## Zr4Ta2Ge3C3 [#15]
r²SCAN results
electrons per atom (filled shells, Zr 4d): 3.0
band centre from the Fermi level (filled shells, Zr 4d): -3.13 eV
electrons per atom (filled shells, Ta 5d): 3.9
electrons per atom (filled shells, Ge 4s): 1.4
band centre from the Fermi level (filled shells, Ge 4s): -8.96 eV
electrons per atom (filled shells, Ge 4p): 2.8